Computed values

the aqueous cleavage of the Si-O bond of Si(OH)3-OSi(OH)3 (a cluster model of SiO2) by H2PO4⁻ (3 further explicit waters, etchant at 1 mol/L, associative path) was studied in LC-ωPBE-D3(BJ)/SMD//B3LYP-D4 (remark: this method missed its lab check), where its Gibbs energy of the reactant complex relative to the separated reactants (25 °C) equals -11.7 kJ/mol, its Gibbs energy of the first transition state relative to the separated reactants (Si-O forms, 25 °C) equals 43.5 kJ/mol, its Gibbs energy of the intermediate relative to the separated reactants (adduct, 25 °C) equals 32.2 kJ/mol, its Gibbs energy of the second transition state relative to the separated reactants (Si-O breaks and H transfer, 25 °C) equals 53.1 kJ/mol and its Gibbs energy of the product complex relative to the separated reactants (25 °C) equals -4.6 kJ/mol.
Within harmonic transition-state theory on rev-vdW-DF2, CHCHCHCHCCHC* dissociation into CHCHCCHC* and C₂H₂* on Rh(111) (remark: this method missed its lab check on barriers) is found to have a log10 of the forward rate constant in s⁻¹ (200 °C) of 1.3, a log10 of the forward rate constant in s⁻¹ (300 °C) of 3.4, a log10 of the forward rate constant in s⁻¹ (400 °C) of 4.9 and a log10 of the backward rate constant in s⁻¹ (300 °C, per site at unit coverages) of 5.0.
Within r2SCAN+rVV10//rev-vdW-DF2, the reaction TaNBr* + H* → TaN* + HBr* on N-terminated ε-TaN(10-11) (remark: the same calculation in rev-vdW-DF2 missed its lab check; probably too high; only an estimate, as no saddle converged) is found to have an activation barrier from the separately adsorbed reactants of 3.41 eV.
Within HSE06 (partly with r2SCAN force constants) + T-matrix and Boltzmann transport, O at an interstitial site in AlAs (aluminum arsenide) (N_defect = 1e20 cm^-3, charge state -2, free-carrier scattering omitted) (remark: the same calculation in r2SCAN missed its lab check on dopants that give free carriers; the defect's scattering is probably a little low) is found to have a reduction of the lattice thermal conductivity at 300 K of 66 % and an added thermal resistivity at 300 K of 20 m K/kW.